DFT results

rev-vdW-DF2 gives the surface reaction CH3OH_ads → CH3O_ads + H_ads on NiSi(010) terminated by both Ni and Si atoms (axis convention b < a < c) (remark: not checked against measurements) a ΔE_r (each adsorbed species calculated separately) of -0.94 eV.

ωB97M-V//ωB97X-D3(BJ) predicts that the gas-phase dissociation Nb(NtBu)(NEt2)⁺ (rearranged) → Nb(NtBu)⁺ + NEt2 (remark: not checked against measurements) has a dissociation energy D_0 of 4.24 eV.

HSE06 gives iron hopping between interstitial positions in c-indium oxide (path: the lowest for long-range travel, charge +3) (remark: the supercell may bias an open shell's anisotropy; not checked against measurements) a minimum ∂E_m/∂ε_biax over orientations, (001) plane, tensile strain positive of -155 meV/%, a maximum ∂E_m/∂ε_biax over orientations, (001) plane, tensile strain positive of 6 meV/%, a lowest (signed) strain coefficient of the migration energy among orientations, under uniaxial tension along [110] of -99 meV/% and a highest change in migration barrier per unit tensile strain over all orientations, uniaxial stress along [110] of 85 meV/%.

PBEsol gives interstitial H in a W(001)/orthorhombic Hf0.5Zr0.5O2/W(001) stack (1.5 Å from the electrode's outer plane at interface 2, 7.5×10¹³ per cm²) (remark: one site in one model; the oxide holds a little charge at the Fermi level; only its sign was checked against measurements) a ΔΦ_e, positive for increasing effective work function of -0.03 eV.

PBE0-D3(BJ)//ωB97X-D3(BJ) predicts that the process SnClI(g) + e⁻ → SnI(g) + Cl⁺(g) + 2e⁻ (remark: not checked against measurements) has an E_th (thermochemical, 0 K) of 16.79 eV.

r2SCAN predicts that the Σ9 (114)[1-10] symmetric tilt grain boundary in bcc Mo (pulled along its normal at 0 K with the lateral lattice held, 36-site bicrystal 4.5 Å across at its narrowest with boundaries 14 Å apart, 450 eV cutoff) has a mean lateral stress (at the highest normal stress, tension positive) of 14.5 GPa and a shear stress on the boundary plane (at the highest normal stress) of 0.0 GPa.

ωB97M-V//PBE0-D3(BJ) gives the gas-phase reaction Ti(SiCl3)Cl3 → TiCl3 + SiCl3 (remark: not checked against measurements) a bond-breaking enthalpy at 298 K of 157.8 kJ/mol, a reaction Gibbs energy, Δ_rG, at T = 298 K and p = 1 bar of 104 kJ/mol, a reaction Gibbs energy, Δ_rG, at T = 500 K and p = 1 bar of 63 kJ/mol and a reaction Gibbs energy, Δ_rG, at T = 700 K and p = 1 bar of 23 kJ/mol.

r²SCAN+rVV10 predicts that the 180° domain boundary on (10-10) in wurtzite Zn0.750Mg0.250O (the zigzag inversion boundary IDB*, one random arrangement of 216 sites) has an average zinc bond length within a domain of 1.970 Å, an average magnesium bond length within a domain of 1.959 Å, a mean Zn bond length at the domain wall of 1.968 Å and a mean Mg bond length at the domain wall of 1.957 Å.

transition-state theory on r²SCAN+rVV10 predicts that bis(ethylcyclopentadienyl)ruthenium adsorbed on a full inhibitor layer of pyridine (bound by pyridine + H* → C5H6N*; 1.4 per nm²), less one molecule per cell, on amorphous TiO2 with 4.1 OH/nm² (1.46 nm² cell) (remark: not checked against measurements; one patch of a glass that a learned potential made; with estimated vibrations) has an activation energy for molecular desorption from the Arrhenius equation at 250 °C of 0.88 eV, a log10(ν_des / s⁻¹) for desorption of the intact molecule at 250 °C of 18.2, a log10(k_des/s⁻¹) for molecular desorption at 150 °C of 7.7, a log10(k_des/s⁻¹) for molecular desorption at 250 °C of 9.7 and a log10(k_des/s⁻¹) for molecular desorption at 350 °C of 11.1.

transition-state theory on r²SCAN+rVV10 (no better than guessing on published processes) predicts that the initial uptake of tricarbonyl(trimethylenemethane)ruthenium after the inhibitor bis(dimethylamino)dimethylsilane (100 Pa; a full layer wherever it stays) on bare TiN(100) versus amorphous Si3N4 with 4.3 NH2 and 4.3 NH per nm² (precursor at 10 Pa) (remark: this method missed its lab check on sticking probabilities; first steps on ideal surfaces, not a film's selectivity; one patch of a glass that a learned potential made; the limits are for a further step that takes 1 s or no time; the slab has a lower form; this approach missed its lab check on selectivity; uptake on TiN(100) may be too low) has a log₁₀ of uptake rate on TiN(100) over Si3N4 (lower limit, 150 °C) of -11.1, a log₁₀ of uptake rate on TiN(100) over Si3N4 (lower limit, 250 °C) of -11.1, a log₁₀ of uptake rate on TiN(100) over Si3N4 (lower limit, 350 °C) of 2.3, an upper limit of the common logarithm of the ratio of the uptake rate on the (100) surface of TiN to that on Si3N4 at 150 °C of 5.9, an upper limit of the common logarithm of the ratio of the uptake rate on the (100) surface of TiN to that on Si3N4 at 250 °C of 6.6 and an upper limit of the common logarithm of the ratio of the uptake rate on the (100) surface of TiN to that on Si3N4 at 350 °C of 12.1.

HSE06-D3//r²SCAN+rVV10 gives atomic O adsorbed on chlorinated monoclinic HfO2(-111), with 2.3 terminal Cl and 6.9 bridging Cl per nm² (coverage 0.76 per nm²) (remark: not checked against measurements; a bond of the surface opens) an adsorption energy, defined as E(adsorbate/surface) − E(surface) − E(free adsorbate) of -4.17 eV and an adsorption energy relative to ½ O2 of -1.45 eV.

CCSD(T)//PBE0-D3(BJ) gives the gas-phase reaction GaH2(NHtBu) → GaH + tBuNH2 (remark: not checked against measurements) a ΔH^‡(298 K), single step of 240.5 kJ/mol.